Simulation summary

HSE06 hybrid DFT gives a (1 1 0) slab of MgGeN<sub>2</sub> (No. 122) (d<sub>slab</sub> = 5.0 Å) an electron affinity χ of 3.14 eV.

r2SCAN+rVV10 predicts that a (1 1 0) slab of calcium iron oxide (Ca<sub>4</sub>FeO<sub>5</sub>) (No. 87) (d<sub>slab</sub> = 10.4 Å) has a net spin moment of 0.41 μB per atom.

r2SCAN meta-GGA gives As substituting for Sn in ZrCuSn (P-6m2) (1 in 12) an a-axis lattice constant of 4.376 Å, a cell length c of 6.758 Å, a doped-site bond distance d<sub>avg</sub>, averaged over the 3 nearest neighbours of 2.501 Å and a change in cell volume per atom of -0.666 %.

HSE06 hybrid DFT gives a (1 0 0) slab of intermetallic Zr<sub>2</sub>PtNi<sub>2</sub> (No. 127) (d<sub>slab</sub> = 10.3 Å) a workfunction of 3.66 eV.

rMS-RPBEl predicts that Mo replacing Sb in Hf<sub>4</sub>C<sub>2</sub>SbTe (No. 187) (substituted fraction x = 1/4) has a D(E) averaged from about 0.4 eV below to about 0.4 eV above E<sub>F</sub> of 0.349 states/eV per atom.

DFT (PBEsol) gives NbMoW12Al2 (C2/m) a K<sub>0</sub> of 277 GPa.

DFT-LDA predicts that a (1 1 0) slab of ordered Mg<sub>0.5</sub>Cd<sub>0.5</sub>S (No. 26) (d<sub>slab</sub> = 14.1 Å) (remark: doubtful: it includes the strain energy of another functional's geometry) has a specific surface energy of 0.56 J/m^2.

When Mn (I-43m) is measured, the work function is 3.95 eV (approximate, photoelectric threshold). DFT (PBEsol) gives the (111) surface of Mn (Pm-3n) (4.1 Å film) (remark: doubtful) a workfunction of 3.71 eV.

PET-MAD-S 1.6 (machine-learned potential) predicts that SrMg2Cu2Sn2 (R-3m) (remark: without LO-TO splitting) has an ω<sub>max</sub>(Γ) of 275 1/cm.

optB88-vdW gives a (1 1 0) slab of intermetallic Mo<sub>2</sub>RuCu (No. 99) (d<sub>slab</sub> = 4.5 Å) (remark: doubtful: it includes the strain energy of another functional's geometry) a specific surface energy of 2.13 J/m^2.

PBEsol+DMFT gives molybdenum silicide (MoSi<sub>2</sub>) (No. 62) a maximum long-time d-shell magnetic moment in the paramagnetic phase of 0.071 Bohr magnetons, an instantaneous d-shell moment (maximum over sites) of 1.684 Bohr magnetons and a quasiparticle mass renormalization of 1.071.

HSEsol gives substitutional Sb in bcc V (substituted fraction x = 1/32) a D(E) averaged from about 0.4 eV below to about 0.4 eV above E<sub>F</sub> of 1.068 states/eV per atom.

r2SCAN+rVV10 gives ordered Sn<sub>0.5</sub>Ge<sub>0.5</sub>Se<sub>0.125</sub>S<sub>0.875</sub> (No. 1) a formation energy per atom of -0.43 eV atom⁻¹.

DFT-LDA predicts that the (001) surface of Ti5O2 (C2/c) (13.4 Å film) has a workfunction of 3.02 eV.

HSE06 hybrid DFT predicts that P replacing Se (site 2 of 2) in Y<sub>5</sub>SbSe<sub>4</sub> (No. 12) (substituted fraction x = 1/20) (remark: doubtful: it includes the strain energy of another functional's geometry) has a ΔE<sub>sub</sub> of -0.41 eV.

HSE06 hybrid DFT predicts that a (0 1 0) slab of ordered GeSe<sub>0.5</sub>Te<sub>0.5</sub> (No. 8) (d<sub>slab</sub> = 6.1 Å) has a calculated band gap of 1.15 eV.

DFT (PBEsol) predicts that La replacing Y in yttrium nickel germanide (YNiGe) (No. 62) (substituted fraction x = 1/8) has a ΔE<sub>sub</sub> of 0.64 eV.

r2SCAN-L predicts that intermetallic Nb<sub>5</sub>Mo<sub>4</sub>Al (No. 123) has a D(E) averaged from about 0.2 eV below to about 0.2 eV above E<sub>F</sub> of 0.568 states/eV per atom.

DFT (PBEsol) predicts that neutral H at an interstitial site in intermetallic MgCrPd<sub>6</sub> (No. 123) (32 atoms/cell) has a D(E) averaged from about 0.4 eV below to about 0.4 eV above E<sub>F</sub> of 0.936 states/eV per atom, a net magnetic moment of the simulation cell (spin only) of 0.000 Bohr magnetons and a largest atomic spin magnetic moment of 2.788 Bohr magnetons.

HSE12s gives intermetallic Co<sub>8</sub>Fe<sub>3</sub>Ru<sub>3</sub>Ni<sub>2</sub> (No. 42) (remark: doubtful: it includes the strain energy of another functional's geometry) a mixing energy relative to Co<sub>4</sub>Fe<sub>3</sub>Ni and Co<sub>4</sub>Ru<sub>3</sub>Ni in the P-4m2 structure of -43.82 meV per atom.

TPSS predicts that V3S4 (C2/m) has a net spin moment of 0.28 μB per atom.

DFT (PBEsol) predicts that a neutral vacant La site in LaAsS (No. 62) (48-atom cell, μ<sub>i</sub> = μ<sub>i</sub>(pure element)) has an E<sub>form</sub> of 7.68 eV.

DFT (PBEsol) predicts that a neutral vacant As site (next to 4 In) in ordered In<sub>0.375</sub>Ga<sub>0.625</sub>P<sub>0.625</sub>As<sub>0.375</sub> (No. 25) (32-atom cell, μ<sub>i</sub> = μ<sub>i</sub>(pure element)) (remark: doubtful) has an E<sub>form</sub> of 1.91 eV.

MS-PBEl predicts that a (1 0 0) slab of Na<sub>4</sub>OI<sub>2</sub> (No. 139) (d<sub>slab</sub> = 6.9 Å) (remark: doubtful: it includes the strain energy of another functional's geometry) has a specific surface energy of 0.22 J/m^2.